Simulation summary

* amorphous gallium-zinc oxide (5:1 Ga:Zn), O atom (bonded to 3 Ga; 2.77 Å from the defect) at an O vacancy (charge 0; the missing O was bonded to 3 Ga; nearest metals Ga at 1.5 Å, Ga at 1.5 Å, Ga at 2.4 Å, Ga at 2.9 Å and Ga at 3.3 Å): DFT (r2SCAN) (remark: such values missed their lab check; a learned potential made the glass) electric quadrupole coupling constant C_Q of the O-17 nucleus 6.05 MHz, asymmetry ηQ of the quadrupole coupling tensor 0.48
* amorphous In-Ga-Zn oxide (In:Ga:Zn = 10:1:1), O atom (bonded to 3 In; 3.93 Å from the defect) at interstitial H (charge +1; as a hydroxyl; nearest metals In at 2.5 Å, In at 2.6 Å, In at 2.6 Å, In at 2.7 Å and In at 3.2 Å): DFT (r2SCAN) (remark: such values missed their lab check; a learned potential made the glass) electric quadrupole coupling constant C_Q of the O-17 nucleus 4.76 MHz, asymmetry ηQ of the quadrupole coupling tensor 0.12
* amorphous indium-gallium oxide (1:5 In:Ga), O atom (bonded to 1 In and 2 Ga at 1.81 to 2.31 Å), defect-free, quenched sample 6: LAK on r2SCAN geometries (remark: such values missed their lab check; a learned potential made the glass) electric quadrupole coupling constant C_Q of the O-17 nucleus 4.63 MHz
* amorphous indium-gallium oxide (1:2 In:Ga), O atom (bonded to 2 In and 1 Ga; 2.92 Å from the defect) at interstitial H (charge -1; as a hydroxyl; nearest metals Ga at 2.4 Å, Ga at 2.5 Å, Ga at 2.5 Å, In at 2.9 Å and Ga at 3.2 Å): LAK on r2SCAN geometries (remark: such values missed their lab check; a learned potential made the glass; metals trap two of the electrons, and in HSE06 such forms are almost never as stable as charge +1) electric quadrupole coupling constant C_Q of the O-17 nucleus -4.33 MHz
* amorphous InGaZnO_x (In/Ga/Zn molar ratio 1/2/1), O atom (bonded to 3 Ga at 1.86 to 1.89 Å), defect-free, quenched sample 5: r2SCAN with semicore states (remark: such values missed their lab check; a learned potential made the glass) electric quadrupole coupling constant C_Q of the O-17 nucleus 5.69 MHz
* amorphous In-Ga oxide (In:Ga = 3:1), O atom (bonded to 2 In and 1 Ga; 3.62 Å from the defect) at an O vacancy holding two H (charge +2; as one H on metal and a hydroxyl; the missing O was bonded to 3 In and 1 Ga; nearest metals Ga at 2.0 Å, In at 2.1 Å, In at 2.2 Å, In at 2.4 Å and In at 3.6 Å): LAK on r2SCAN geometries (remark: such values missed their lab check; a learned potential made the glass) electric quadrupole coupling constant C_Q of the O-17 nucleus 3.72 MHz
* amorphous InGaZnO_x (In/Ga/Zn molar ratio 1/3/2), O atom (bonded to 2 Ga; 3.26 Å from the defect) at an O vacancy (charge +2; the missing O was bonded to 2 In and 1 Ga; nearest metals In at 2.2 Å, Ga at 2.8 Å, In at 3.0 Å, Zn at 3.2 Å and Ga at 3.3 Å): HSE06 on r2SCAN geometries (remark: such values missed their lab check; a learned potential made the glass) electric quadrupole coupling constant C_Q of the O-17 nucleus -5.40 MHz
* amorphous InGaZnO_x (In/Ga/Zn molar ratio 2/3/1), O atom (bonded to 2 In and 2 Ga; 2.87 Å from the defect) at interstitial H (charge -1; as a hydroxyl; nearest metals Zn at 2.2 Å, In at 2.4 Å, In at 2.6 Å, In at 2.8 Å and Ga at 3.3 Å): DFT (r2SCAN) (remark: such values missed their lab check; a learned potential made the glass; metals trap two of the electrons, and in HSE06 such forms are almost never as stable as charge +1) electric quadrupole coupling constant C_Q of the O-17 nucleus 2.46 MHz, asymmetry ηQ of the quadrupole coupling tensor 0.40
* amorphous In-Ga-Zn oxide (In:Ga:Zn = 2:1:2), O atom (bonded to 4 In at 2.16 to 2.26 Å), defect-free, quenched sample 5: r2SCAN with semicore states (remark: such values missed their lab check; a learned potential made the glass; the sign means little, as η is near 1) electric quadrupole coupling constant C_Q of the O-17 nucleus -2.69 MHz
* amorphous indium-zinc oxide (1:2 In:Zn), O atom (bonded to 4 Zn at 1.96 to 2.09 Å), defect-free, quenched sample 5: LAK on r2SCAN geometries (remark: such values missed their lab check; a learned potential made the glass) electric quadrupole coupling constant C_Q of the O-17 nucleus 2.03 MHz
* amorphous form of Ga2O3, O atom (bonded to 3 Ga; 2.67 Å from the defect) at an O vacancy with one H 2.4 Å away (charge -1; as H on metal; the missing O was bonded to 4 Ga; the metals nearest to the vacant site are Ga at 1.2 Å, Ga at 1.5 Å, Ga at 3.2 Å, Ga at 3.4 Å and Ga at 3.4 Å): DFT (r2SCAN) (remark: such values missed their lab check; a learned potential made the glass; metals trap two of the electrons) electric quadrupole coupling constant C_Q of the O-17 nucleus 7.40 MHz, asymmetry ηQ of the quadrupole coupling tensor 0.14
* amorphous indium-gallium oxide (1:1 In:Ga), O atom (bonded to 2 In and 2 Ga; 2.72 Å from the defect) at interstitial H (charge -1; as a hydroxyl; nearest metals Ga at 2.3 Å, Ga at 2.6 Å, In at 2.6 Å, Ga at 2.7 Å and In at 2.7 Å): LAK on r2SCAN geometries (remark: such values missed their lab check; a learned potential made the glass; metals trap two of the electrons, and in HSE06 such forms are almost never as stable as charge +1; includes a lasting rearrangement of the glass) electric quadrupole coupling constant C_Q of the O-17 nucleus 3.01 MHz
* amorphous InGaZnO4 of low density (5.24 g/cm³), O atom (bonded to 1 Ga and 2 Zn; 2.79 Å from the defect) at an O vacancy (charge 0; the missing O was bonded to 2 Ga and 1 Zn; nearest metals Ga at 1.3 Å, Ga at 1.5 Å, Zn at 3.1 Å, Ga at 3.9 Å and In at 3.9 Å): DFT (r2SCAN) (remark: such values missed their lab check; a learned potential made the glass; the sign means little, as η is near 1) electric quadrupole coupling constant C_Q of the O-17 nucleus -4.60 MHz, asymmetry ηQ of the quadrupole coupling tensor 0.94
* amorphous In-Zn oxide (In:Zn = 1:3), O atom (bonded to 1 In and 3 Zn; 3.64 Å from the defect) at interstitial H (charge -1; as a hydroxyl; nearest metals In at 2.6 Å, Zn at 2.7 Å, In at 2.7 Å, Zn at 2.9 Å and Zn at 2.9 Å): LAK on r2SCAN geometries (remark: such values missed their lab check; a learned potential made the glass; it may ionize in a larger cell; metals trap two of the electrons, and in HSE06 such forms are almost never as stable as charge +1; includes a lasting rearrangement of the glass) electric quadrupole coupling constant C_Q of the O-17 nucleus -2.20 MHz
* amorphous gallium-zinc oxide (2:1 Ga:Zn), O atom (bonded to 3 Ga at 1.84 to 1.95 Å) (the lower in coupling of 2 such), defect-free, quenched sample 4: LAK on r2SCAN geometries (remark: such values missed their lab check; a learned potential made the glass) electric quadrupole coupling constant C_Q of the O-17 nucleus 5.22 MHz
* amorphous gallium-zinc oxide (1:2 Ga:Zn), O atom (bonded to 1 Ga and 3 Zn; 3.32 Å from the defect) at an O vacancy (charge +2; the missing O was bonded to 4 Zn; nearest metals Zn at 2.4 Å, Zn at 2.5 Å, Zn at 2.7 Å, Zn at 2.8 Å and Zn at 3.2 Å): LAK on r2SCAN geometries (remark: such values missed their lab check; a learned potential made the glass) electric quadrupole coupling constant C_Q of the O-17 nucleus 1.98 MHz
* amorphous InGaZnO_x (In/Ga/Zn molar ratio 1/4/1), O atom (bonded to 3 Ga at 1.84 to 1.98 Å), defect-free, quenched sample 6: LAK on r2SCAN geometries (remark: such values missed their lab check; a learned potential made the glass; the sign means little, as η is near 1) electric quadrupole coupling constant C_Q of the O-17 nucleus -3.61 MHz
* amorphous indium-zinc oxide (5:1 In:Zn), O atom (bonded to 3 In; to 4 In without the defect; 3.64 Å from the defect) at interstitial H (charge +1; as a hydroxyl; nearest metals Zn at 2.3 Å, In at 2.4 Å, In at 2.4 Å, In at 2.6 Å and In at 3.7 Å): HSE06 on r2SCAN geometries (remark: such values missed their lab check; a learned potential made the glass) electric quadrupole coupling constant C_Q of the O-17 nucleus 5.63 MHz
* amorphous indium-gallium oxide (2:1 In:Ga), O atom (bonded to 3 In and 1 Ga; to 3 In without the defect; 2.63 Å from the defect) at interstitial H (charge -1; as H on metal; nearest metals In at 1.8 Å, In at 2.0 Å, Ga at 2.7 Å, In at 3.5 Å and In at 3.6 Å): DFT (r2SCAN) (remark: such values missed their lab check; a learned potential made the glass; usually not the lowest form at this charge; includes a lasting rearrangement of the glass) electric quadrupole coupling constant C_Q of the O-17 nucleus 2.63 MHz, asymmetry ηQ of the quadrupole coupling tensor 0.72
* amorphous InGaZnO_x (In/Ga/Zn molar ratio 3/1/1), O atom (bonded to 1 In, 1 Ga and 1 Zn; 2.53 Å from the defect) at interstitial H (charge -1; as H on metal; nearest metals In at 1.9 Å, In at 1.9 Å, Ga at 3.2 Å, Ga at 3.3 Å and Ga at 3.3 Å): LAK on r2SCAN geometries (remark: such values missed their lab check; a learned potential made the glass; usually not the lowest form at this charge) electric quadrupole coupling constant C_Q of the O-17 nucleus 4.21 MHz
* amorphous gallium-zinc oxide (1:5 Ga:Zn), O atom (bonded to 4 Zn at 1.88 to 2.08 Å) (the higher in coupling of 2 such), defect-free, quenched sample 4: r2SCAN with semicore states (remark: such values missed their lab check; a learned potential made the glass) electric quadrupole coupling constant C_Q of the O-17 nucleus 3.98 MHz
* amorphous InGaZnO_x (In/Ga/Zn molar ratio 2/1/3), O atom (bonded to 1 Ga and 3 Zn at 1.96 to 2.03 Å), defect-free, quenched sample 3: LAK on r2SCAN geometries (remark: such values missed their lab check; a learned potential made the glass) electric quadrupole coupling constant C_Q of the O-17 nucleus 1.32 MHz
* amorphous gallium-zinc oxide (1:1 Ga:Zn), O atom (bonded to 2 Ga and 1 Zn at 1.83 to 2.00 Å), defect-free, quenched sample 7: LAK on r2SCAN geometries (remark: such values missed their lab check; a learned potential made the glass; the sign means little, as η is near 1) electric quadrupole coupling constant C_Q of the O-17 nucleus 3.88 MHz
* amorphous indium-zinc oxide (1:1 In:Zn), O atom (bonded to 2 In and 1 Zn; 3.12 Å from the defect) at an O vacancy with one H 3.4 Å away (charge -1; as H on metal; the missing O was bonded to 3 In and 1 Zn; the metals nearest to the vacant site are Zn at 1.6 Å, In at 1.9 Å, In at 1.9 Å, In at 2.8 Å and In at 3.4 Å): DFT (r2SCAN) (remark: such values missed their lab check; a learned potential made the glass; it may ionize in a larger cell; metals trap two of the electrons, and in HSE06 such forms are almost never as stable as charge +1) electric quadrupole coupling constant C_Q of the O-17 nucleus -6.04 MHz, asymmetry ηQ of the quadrupole coupling tensor 0.87